the reaction HI* + O* → OH* + I* on Al/Co-terminated CoAl(110) | r2SCAN+rVV10//rev-vdW-DF2 (remark: not checked against measurements; the slab's lower magnetic state isn't used) | reaction energy with each species adsorbed separately -1.87 eV
Ta(NH3)F* → Ta(NH3)* + F* on the N-terminated ε-TaN(10-11) surface | optB88-vdW//rev-vdW-DF2 (remark: this method puts whole depositions too far uphill) | reaction energy with each species adsorbed separately 0.27 eV
formation of cyclo[CH(Si)CHCHCHCH]* and H* from cyclo[CH(SiH)CHCHCHCH]* on the Si termination of IrSi(011) (lattice constants b < a < c) | rev-vdW-DF2 (remark: not checked against measurements) | reaction energy with each species adsorbed separately 0.18 eV
the reaction Ru(acac)2* + H* → Ru(acac)* + Hacac* on Ru(10-15), Hacac: acetylacetone (enol), acac: acetylacetonate | rev-vdW-DF2 (remark: this method puts whole depositions too far uphill) | reaction energy with each species adsorbed separately 0.06 eV
a-Si3N4 surface at coverages of 4.3 nm⁻² for NH2 and 4.3 nm⁻² for NH, etch step (*N)3Si(NH2) + HF(g) → (*N)3SiF + NH3(g) (HF replacing NH2), Si center with Si-N distances of 1.72, 1.75, 1.77 and 1.77 Å before reaction, 1.72 Å bond cleaved, 1.16 nm² simulation cell | RPBE//r2SCAN+rVV10 (remark: not checked against measurements; its edge-sharing tetrahedra may be unusually reactive; one patch of a glass that a learned potential made; one site of one small amorphous model; the surface is metastable, as it has a lower form) | reaction energy from separated reactants to separated products -1.18 eV | adsorbed product complex energy with respect to the isolated reactants -1.25 eV | energy required to desorb the volatile reaction product 0.07 eV
reaction PF* → F* + P* on Mo/N-terminated β-Mo2N(001) | optB88-vdW//rev-vdW-DF2 (remark: not checked against measurements) | reaction energy with each species adsorbed separately -1.24 eV
pristine Cu(111), reaction HfCl4 → HfCl3* + Cl* at a full inhibitor layer of pivalic acid (bound by tBuCOOH → C5H9O2* + ½ H2; 3.4 per nm²), 1.48 nm² supercell | r2SCAN+rVV10 (remark: not checked against measurements; the inhibitors move aside, over an unknown barrier) | reaction energy to the adsorbed products, relative to the separated reactants -1.57 eV
surface reaction Al(CH3CH(CH2)CH3)Cl2(ads) → AlCl2(ads) + CH3CH(CH2)CH3(ads) on NiAl(110), Al/Ni-terminated | rev-vdW-DF2 (remark: this method puts whole depositions too far uphill) | reaction energy with each species adsorbed separately 0.55 eV